Sr2LaSbO6 (space group P21/c, #14), temperature: 1600 | PET-MAD corrected by r²SCAN, by classical dynamics | average coefficient of linear thermal expansion between 300 K and 1600 K from MD simulations using a DFT-corrected machine-learning potential: 11.5 ppm/°C